First-principles data

formula, space group, method, reflectance (450 nm) [%], reflectance (550 nm) [%], reflectance (633 nm) [%], reflectance (650 nm) [%]
Ti4AsN2, Cmcm, r2SCAN meta-GGA, 50, 57, 59, 59
SrCu4Al2, I4/mcm, r2SCAN meta-GGA, 48, 45, 55, 60
ZrAu2, P6/mmm, r2SCAN meta-GGA, 56, 62, 57, 57
Hf2AlGe4, P-4m2, r2SCAN meta-GGA, 54, 53, 55, 55
ScMg3Cu8, P3m1, r2SCAN meta-GGA, 64, 70, 69, 70
Ca3InO, Pm-3m, r2SCAN meta-GGA, 40, 26, 25, 25
Zr2PdPtAl2, P-6m2, r2SCAN meta-GGA, 55, 49, 55, 56
V6FeCo, P4/mmm, r2SCAN meta-GGA, 63, 64, 68, 67
V3Zn, Cmmm, r2SCAN meta-GGA, 52, 55, 55, 55
ScCuAg2, I-4m2, r2SCAN meta-GGA, 43, 47, 55, 56
TmPtP, P-6m2, r2SCAN meta-GGA, 38, 43, 46, 46
La2MgCoSn, P4/mmm, r2SCAN meta-GGA, 46, 48, 46, 47